Crystal  System  Functional  Remark  Initial-state N 1s binding-energy shift caused by the defect (mean over 2 atoms 3.7 Å from the defect's centre) [eV]
Al₂SiO₅/GaN(0001) stack  Ga dangling bond (backed by three N) (charge +1; 1.2 Å into the GaN from the interface at the Ga face (0001) of GaN; nearest its centre are Ga at 0.0 Å, N at 1.9 Å and N at 1.9 Å) in a stack  PBEsol on HSE06 geometries  atoms' shifts narrowly missed their lab check; one small model of the interface  0.36